DFT results

vdW-DF2 run on ordered ZnGa1.5Al0.5In in #12 (remark: doubtful: it includes the strain energy of another functional's geometry) finished: alloy formation enthalpy from the Immm parent compounds Zn2Ga3Al3 and Zn2Ga3In3 = 41.07 meV/atom
vdW-DF2 run on Ge3Pd4Pt2 in #38 finished: D(E) averaged from about 0.4 eV below to about 0.4 eV above E_F = 0.318 states/eV per atom
LAK run on La2Pd2In in P4/mbm, neutral La vacancy, 30-atom cell finished: D(E) averaged from about 0.4 eV below to about 0.4 eV above E_F = 0.606 states/eV per atom
HSEsol run on Ca2Pd2Sr in #127, Au_Pd, 1 of 12 replaced finished: D(E) averaged from about 0.4 eV below to about 0.4 eV above E_F = 0.362 states/eV per atom
MACE-MPA-0 (machine-learned potential) run on AlGaScZn in #47, neutral Al_Sc, supercell size: 32 atoms, reference: pure elements finished: ΔE_f = 2.4 eV
DFT (LDA) run on CdMg4O6Zn in #8 (remark: doubtful: it includes the strain energy of another functional's geometry) finished: ΔE_f = -2.3 eV/atom
HISS run on BaAl2Te4 in P4/nbm, (100) surface, 4.2 Å film finished: ionization potential = 6.0 eV
DFT-HSE06 run on Br2Cl4Rb2Zr in #12 (remark: doubtful) finished: hole conductivity effective mass (directional harmonic mean) = 2.832 m_e
r²SCAN+SOC run on Al4CoRu3 in #123, neutral V_Ru (8-fold site), supercell of 32 atoms finished: D(E) averaged from about 0.4 eV below to about 0.4 eV above E_F = 0.604 states/eV per atom
HSE12s run on In2Pd2RhSnY3 in #38, (010) facet, film thickness 19.7 Å (remark: doubtful) finished: D(E) averaged from about 0.2 eV below to about 0.2 eV above E_F = 0.537 states/eV per atom
TASK run on Sr5Ge3 in I4/mcm, In substituting for Ge (8-fold site), 1 in 12 finished: D(E) averaged from about 0.4 eV below to about 0.4 eV above E_F = 0.465 states/eV per atom
B3PW91 run on stannite-type Cu2HgSe4Sn finished: calculated electronic band gap = 0.6 eV; vs observed: band gap 0.17 eV (stannite, 300 K, direct)
HISS run on ordered In0.25Al0.75As0.75Sb0.25 in #8, (010) facet, film thickness 4.2 Å finished: ionization potential = 6.1 eV
DFT-r2SCAN run on Ge6NbTi2 in #21, (001) facet, film thickness 20.2 Å finished: D(E) averaged from about 0.2 eV below to about 0.2 eV above E_F = 0.514 states/eV per atom
DFT-HSE06 run on HKO3Se in #2, Cl_O (next to 1 H and 1 Se), 1 of 12 replaced finished: calculated widest DOS gap near the Fermi level E_F = 2.444 eV, calculated HOMO-LUMO gap = 2.444 eV, total magnetic moment per cell = 1 Bohr magnetons, maximum local spin moment = 0.257 Bohr magnetons
PET-MAD-S 1.6 (machine-learned potential) run on Ir2Lu5 in #15 finished: ΔE_f = -0.8 eV/atom
r²SCAN+D3(BJ)-ATM run on C4MoNb2Ti in #119 finished: calculated electronic band gap = 0.0 eV
DFT-PBEsol run on NbTa2 in #139, (100) facet, film thickness 9.8 Å finished: surface formation energy = 2.7 J/m2
BEEF-vdW run on F6MgNaRb2 in #139, Ba_Rb, 1 of 6 replaced finished: D(E) averaged from about 0.4 eV below to about 0.4 eV above E_F = 1.364 states/eV per atom
DFT-PBEsol run on BiTeS in C2/m, (110) surface, 4.1 Å film (remark: doubtful) finished: workfunction = 4.1 eV
r²SCAN+D3(BJ) run on Ta2Rh3 in Fdd2, neutral Rh vacancy (site 1 of 2), 30-atom cell, Rh-rich finished: ΔE_f = 2.5 eV
DFT (LDA) run on Ta3NbRu12 in Im-3m finished: calculated electronic band gap = 0.0 eV
PET-MAD-S 1.6 (machine-learned potential) run on Al4AsGa12N13P2 in #6, near pair finished: E_int of the pair (< 0 for attraction) = -0.874 eV
r²SCAN+D3(BJ)+SOC run on GeMoRu in #187, (11-20) facet, film thickness 10.5 Å (remark: doubtful: it includes the strain energy of another functional's geometry) finished: surface formation energy = 2.8 J/m2
rev-vdW-DF2 run on AuGaS2 in #9, (010) facet, film thickness 16.8 Å finished: ionization potential = 5.9 eV
PBEsol+U run on ClCoHO in #186 finished: maximum local spin moment = 2.711 Bohr magnetons
DFT-PBEsol run on Cu2CdSiSe4 in Pmn21, O substituting for Se (site 2 of 3), 1 in 16 finished: calculated widest DOS gap near the Fermi level E_F = 0.394 eV, calculated HOMO-LUMO gap = 0.394 eV
PBEsol+DMFT run on Ni4AuS8 in F-43m, neutral Au-on-Ni antisite, 26-atom cell finished: maximum dynamically screened moment of a d shell in the paramagnetic state = 0.165 Bohr magnetons, largest equal-time local magnetic moment of any d shell = 1.127 Bohr magnetons
DFT (LDA) run on Cd2HgSTe2 in #119 finished: atomic volume = 30 Å^3/atom
BEEF-vdW run on AlSb2Ti5 in #140 (remark: doubtful: it includes the strain energy of another functional's geometry) finished: ΔE_f = -0.5 eV/atom
DFT-HSE06 run on Ga2MnS2Se2 in #5, Si_Ga (site 1 of 2), 1 of 10 replaced finished: calculated widest DOS gap near the Fermi level E_F = 2.309 eV, total magnetic moment per cell = 24 Bohr magnetons, maximum local spin moment = 4.446 Bohr magnetons
DFT-HSE06 run on ordered Ta0.5Nb0.5NiSi in #31 finished: D(E) averaged from about 0.4 eV below to about 0.4 eV above E_F = 0.396 states/eV per atom, Voigt–Reuss–Hill shear modulus = 96.41 GPa, isotropic Young's modulus in the Voigt–Reuss–Hill (VRH) scheme = 254.0 GPa, highest Gamma-point phonon wavenumber of the calculated cell = 428.2 cm⁻¹, polycrystalline Poisson's ratio ν (Hill average) = 0.318, aggregate compressional wave velocity V_P = 6.212 km s⁻¹